Compound	Space group	Case	Method	Hole eff. mass (directional harmonic avg.) [m_e]
C₁₀H₁₂P₂O₄	#2	at 1 gigapascals	LDA	1.825